Computed values

According to r2SCAN, Zn<sub>2</sub>Rh<sub>3</sub>Mg<sub>3</sub>B (space group P-62m, no. 189) has an E<sub>form</sub> of -0.48 eV atom⁻¹.